DFT results

At the DFT (r2SCAN) level, an extra Ga atom in amorphous AlN (charge +2, mean over cells' lowest sites) (remark: this method missed its lab check; a learned potential made the glass; charge or spin leaves the guest in some cells) shows a shortest interatomic distance from Ga of 1.87 Å.

According to scalar-relativistic r²SCAN, an isolated pair of neutral W and Ir atoms (lowest electronic state found, relative to the separate atoms) (remark: not checked against measurements) has an interaction energy at a separation of 1 Å of 285.1 eV.